Computed values

Mg₂ZrCu in No. 123
functional: r²SCAN
E_f: 0.01 eV atom⁻¹